Crystal	Symmetry	System	Method	Remark	Result
Mg2CdZnO4	P4mm, #99	-1.5% biaxial strain in the (001) plane	BLYP	doubtful: it relaxed to a cell whose proportions differ from the given one's by over 8%	strain energy Es 0.318 meV/atom; average in-plane stress (σxx + σyy)/2 (tensile > 0) -0.097 GPa
Cu2Al	P4/nmm	-	AM05	-	calculated band-gap energy 0.0 eV
CuZnAs	P63mc, #186	+1.6% biaxial strain in the (11-20) plane	DFT-PBEsol	-	atomic volume 18 Å^3/atom
TaZnGe2	P4/nmm, #129	-	DFT-HSE06	-	lowest zone-centre optic mode frequency (negative when imaginary) 52.22 cm⁻¹
TaMnCrS6	Cm, #8	-	r2SCAN+rVV10	doubtful: the cell and its end members may not have kept one structure	ΔH_mix relative to TaMn2S6 (C2/m) and TaCr2S6 (C2/m) -42.88 meV/atom
V2IrC	R3m, #160	-	r2SCAN-L	-	N(E) within ~0.2 eV of EF 0.582 states/eV per atom; mean Fermi velocity ⟨vF⟩ 2.906 10⁵ m/s
Ca2Zn2In	Immm, #71	-	PET-MAD-S 1.6 (machine-learned potential)	-	atomic volume 24 Å^3/atom
BeGePAs	I212121, #24	-	DFT-HSE06	-	calculated lowest direct band-gap energy E_dir 1.787 eV
HfZrNbTe6	P3m1, #156	+0.8% biaxial strain in the (0001) plane	DFT (LDA)	-	N(E) within ~0.2 eV of EF 0.500 states/eV per atom
CdPb2HgSTe3	Pm	-	DFT-r2SCAN	-	hole effective mass (harmonic mean over directions) 0.408 m_e; highest phonon frequency at q = 0 for the cell used in the calculation 261.9 cm⁻¹
CsAuCdSe2	Cmme, #67	-	DFT-PBEsol	-	atomic volume 30 Å^3/atom
CaBi2ZrO6	R3	-	v2-sregTM	doubtful	hole effective mass (harmonic mean over directions) 3.109 m_e